* Ti16Ge8O47Te (P1): HSE06 mean atomic volume 19.9 Å3/atom
* CaCoSi (P4/nmm): r2SCAN calculated density 3.68 g/cm3, cohesive energy E_c 4.30 eV per atom, density of states at the Fermi level 0.464 per eV per atom
* PdAg (R-3m), (0001) face: r2SCAN workfunction 4.52 eV
* ScInTe3 (Pnma): r2SCAN magnetic moment 0.00 μB per atom